First-principles data

With r2SCAN, we obtain for Rb₂CdSn (Cmcm) an orientationally averaged effective hole mass (harmonic average) of 0.950 m_0. With PBEsol, we obtain for CsKAc2Cl8 (Imma) (remark: doubtful) an orientationally averaged effective hole mass (harmonic average) of 4.546 m_0. With GLLB-SC, we obtain for Ru₄Si₃Ge₃ (C222) (remark: doubtful: the gap is so narrow that the bands may be inverted) an orientationally averaged effective hole mass (harmonic average) of 0.299 m_0. With rVV10, we obtain for a 2D sheet of SnSe (P2₁/m) (2 layers thick) (remark: doubtful: the cells may differ in a second way, such as a distortion that only some of them made, so their differences needn't come from the stated change) an orientationally averaged effective hole mass (harmonic average) of 0.203 m_0. Calculations on MgZn₂Se₃ (I-4m2) with r²SCAN+D3(BJ) yield an orientationally averaged effective hole mass (harmonic average) of 0.372 m_0. Calculations on Li2TlI3 (P-4m2) with r2SCAN (remark: doubtful) yield an orientationally averaged effective hole mass (harmonic average) of 1.179 m_0. With EV93, we obtain for MgCd₄S₅ (R3m) an orientationally averaged effective hole mass (harmonic average) of 0.538 m_0. Calculations on a sheet of Hf2SnS4Se2 (Cm) (2 layers) with mTASK yield an orientationally averaged effective hole mass (harmonic average) of 0.399 m_0.